amorphous In-Zn oxide (In:Zn = 1:1), In atom (bonded to 6 O; 3.46 Å from the defect) at interstitial H (charge -1; as H on metal; nearest metals In at 1.9 Å, Zn at 2.0 Å, In at 2.2 Å, In at 3.0 Å and In at 3.4 Å)
functional: HSE06 on r2SCAN geometries
remark: such values missed their lab check, which had only other elements; a learned potential made the glass; usually not the lowest form at this charge; includes a lasting rearrangement of the glass
QCC C_Q for In-115: -112 MHz

homogeneous gas-phase protolytic reaction between BCl3 and (CH3)3CNH2 producing BCl2NHC(CH3)3 and HCl
functional: transition-state theory with Eckart tunneling on PW6B95-D3(BJ)//ωB97X-D3(BJ)
remark: the same calculation in ωB97M-V missed its lab check on rates
log10(k∞/cm³ molecule⁻¹ s⁻¹) at 100 °C: -16.0
log10(k∞/cm³ molecule⁻¹ s⁻¹) at 200 °C: -15.7
log10(k∞/cm³ molecule⁻¹ s⁻¹) at 300 °C: -15.6
log10(k∞/cm³ molecule⁻¹ s⁻¹) at 400 °C: -15.4